Heusler ScCu2In
functional: r²SCAN + Boltzmann transport with electron-phonon scattering
remark: this method missed its lab check
phonon contribution to the electrical resistivity at 295 K: 14.1 μΩ·cm
electron mean free path at 295 K, ρλ/ρ_ph: 9.63 nm

NiAs-type PtBi (space group P63/mmc)
functional: RPBE + Boltzmann transport
remark: the same calculation in r2SCAN missed its lab check
electrical resistivity due to phonon scattering at 295 K, current along a: 11.1 μΩ·cm
ρ_ph along the c axis at 295 K: 16.5 μΩ·cm
direction-averaged phonon-limited resistivity at 295 K: 12.5 μΩ·cm

D022 Al3Hf (space group I4/mmm)
functional: PBEsol + Boltzmann transport with electron-phonon scattering
remark: the same calculation in r2SCAN missed its lab check
electrical resistivity due to phonon scattering at 295 K, current along a: 9.52 μΩ·cm
ρ_ph along the c axis at 295 K: 10.2 μΩ·cm
phonon-limited ρ (295 K, from direction-averaged σ): 9.73 μΩ·cm
electron mean free path at 295 K, ρλ/ρ_ph: 15.6 nm

NaCl-type ZrAs
functional: PBEsol + Boltzmann transport with electron-phonon scattering
remark: the same calculation in r2SCAN missed its lab check; the lattice has imaginary phonons at 295 K in one or more functionals; the phonons aren't converged
phonon contribution to the electrical resistivity at 295 K: 37.7 μΩ·cm
electron mean free path at 295 K, ρλ/ρ_ph: 2.70 nm

L12 NbRu3
functional: PBEsol + Boltzmann transport
remark: the same calculation in r2SCAN missed its lab check; the mean free path is too short for Boltzmann transport to be reliable
phonon contribution to the electrical resistivity at 295 K: 11.9 μΩ·cm
phonon contribution to the electrical resistivity at 373 K: 15.4 μΩ·cm
phonon contribution to the electrical resistivity at 673 K: 28.8 μΩ·cm

L21 MgNi2Sn
functional: r²SCAN with spin–orbit coupling + Boltzmann transport
remark: the same calculation in r2SCAN missed its lab check
phonon contribution to the electrical resistivity at 295 K: 8.68 μΩ·cm
phonon contribution to the electrical resistivity at 373 K: 11.1 μΩ·cm
phonon contribution to the electrical resistivity at 673 K: 20.2 μΩ·cm

Al1 Si1 Sr1 (space group P-6m2, #187)
functional: RPBE + Boltzmann transport with electron-phonon scattering
remark: the same calculation in r2SCAN missed its lab check
electrical resistivity due to phonon scattering at 295 K, current along a: 46.8 μΩ·cm
ρ_ph along the c axis at 295 K: 123 μΩ·cm
phonon-limited ρ (295 K, from direction-averaged σ): 58.9 μΩ·cm
electron mean free path at 295 K, ρλ/ρ_ph: 3.14 nm

rock salt ZrN (space group Fm-3m, #225)
functional: r²SCAN + Boltzmann transport with electron-phonon scattering
remark: this method missed its lab check; the phonons aren't converged
phonon contribution to the electrical resistivity at 295 K: 14.2 μΩ·cm
electron mean free path at 295 K, ρλ/ρ_ph: 4.70 nm

rock salt YSe (space group Fm-3m, #225)
functional: r²SCAN + Boltzmann transport with electron-phonon scattering
remark: this method missed its lab check; the lattice has imaginary phonons at 295 K in one or more functionals; the phonons aren't converged
phonon contribution to the electrical resistivity at 295 K: 38.3 μΩ·cm
electron mean free path at 295 K, ρλ/ρ_ph: 2.79 nm

Ge2 Ni3 Sr1 (space group P63/mmc, #194)
functional: PBEsol + Boltzmann transport
remark: the same calculation in r2SCAN missed its lab check
electrical resistivity due to phonon scattering at 295 K, current along a: 9.62 μΩ·cm
ρ_ph along the c axis at 295 K: 180 μΩ·cm
direction-averaged phonon-limited resistivity at 295 K: 14.1 μΩ·cm

B2 ScRu (space group Pm-3m)
functional: r²SCAN with spin–orbit coupling + Boltzmann transport
remark: the same calculation in r2SCAN missed its lab check
phonon contribution to the electrical resistivity at 295 K: 7.09 μΩ·cm
phonon contribution to the electrical resistivity at 373 K: 9.18 μΩ·cm
phonon contribution to the electrical resistivity at 673 K: 16.8 μΩ·cm